Calculated properties

| Compound | Case | Functional | Remark | Result |
|---|---|---|---|---|
| phosphosilicate glass (PSG) with P:Si = 1:8 (Si$_{32}$P$_4$O$_{74}$ model) | reaction P-O + CH3OH → P-OCH3 + H-O of one molecule with one P-O bond, at one 1.58 Å bond picked for a low transition state, with the attacked P bonded to 4 O, and the leaving O to 1 P and 1 Si at an angle of 137° to the bond | r2SCAN+rVV10 | the glass is a bond-switching model; other bonds change too; the highest of 2 saddles; the H passes by way of another atom; rough, as the saddle's unstable mode wasn't resolved; a higher saddle may lie on the way | zero-point correction to the transition-state energy (relative to the free gas and the empty glass) 0.07 eV |
| hydroxylated α-cristobalite SiO$_2$(101) with 4.9 single silanols per nm² | reaction O-Co(C5H5)* + H2S → O-Co(SH)* + CpH (co-reactant's ligand exchange; following O-H* + CoCp2 → O-Co(C5H5)* + CpH; the grafted Co is bonded to one O and one OH of the surface), 1.63 nm² cell | r2SCAN+rVV10 | its electronic state is in doubt; the reference surface isn't in its lowest form | zero-point correction to the transition-state energy (relative to the separated reactants) 0.08 eV; zero-point correction to the adsorption energy before reaction 0.12 eV; zero-point correction to the reaction energy (from the separated reactants to the separated products) 0.09 eV |
| fluorinated (111) surface of cubic bixbyite In$_2$O$_3$, 3.4 F atoms/nm² | ligand transfer F* + SiBr4 → Br* + SiFBr3, which hands Br to a top In atom (originally bonded to 3 O and 3 F), 1.78 nm² cell | r2SCAN+rVV10 | - | zero-point correction to the transition-state energy (relative to the separated reactants) 0.01 eV; zero-point correction to the reaction energy (from the separated reactants to the separated products) 0.02 eV |